- tetragonal Sn2PdRuTa2 in I-42d: DFT (PBEsol) E_form -0.27 eV/atom
- monoclinic Sn4NiPd in P21/c, (010) facet, slab thickness = 7.0 Å: DFT (PBEsol) (remark: doubtful: the cells may differ in a second way, such as a distortion that only some of them made, so their differences needn't come from the stated change) D(E) averaged from about 0.2 eV below to about 0.2 eV above E_F 0.283 states/eV per atom
- monoclinic ordered In0.5Ga0.5As0.75Sb0.25 in Cm, (010) facet, slab thickness = 4.2 Å: r2SCAN meta-GGA average nearest-neighbour interatomic distance 2.487 Å, vertical distance between the film's topmost and bottommost nuclei 3.382 Å, separation of the closest pair of atoms 2.396 Å
- hexagonal PdNbSi in P-62m, (10-10) facet, slab thickness = 14.8 Å: DFT (PBEsol) workfunction 4.53 eV
- CsAlSe2 in Ama2: HSE06 hybrid DFT calculated band-gap energy 3.62 eV
- hexagonal perovskite Ta4Ba5O15, H substituting for O (site 3 of 3), 1 out of 15: r2SCAN meta-GGA (remark: doubtful: the moment doesn't fit the electron count, so bands are partly filled on this k-mesh) net magnetic moment of the simulation cell (spin only) 0.875 Bohr magnetons, largest atomic spin magnetic moment 0.235 Bohr magnetons
- tetragonal Au4Pt5 in I4/mmm, (110) facet, slab thickness = 12.0 Å: r2SCAN+SOC workfunction 5.46 eV
- Bi2ScSbSe6, two-dimensional (2D) nanosheet: HSE06 hybrid DFT (remark: doubtful) conduction band minimum below the vacuum level 4.74 eV
- MnCo4Ni4, (100) film, about 11 Å thick (on the ordered crystal's own axes), with Fe for the outermost Ni: HSE06 hybrid DFT magnetization M 2.01 μB/atom
- SnGeTe3 in Ima2, Cu substituting for Sn, 1 in 6: DFT (PBEsol) D(E) averaged from about 0.4 eV below to about 0.4 eV above E_F 0.347 states/eV per atom
- MgZnO2 in C222, neutral Zn vacancy (site 1 of 2), 24-atom cell, from the pure elements: MACE-MPA-0 (machine-learned potential) formation energy 4.94 eV
- tetragonal CuAgCs2Br6 in I4/mmm, (100) facet, slab thickness = 11.1 Å: MACE-MPA-0 (machine-learned potential) specific surface energy 0.08 J/m2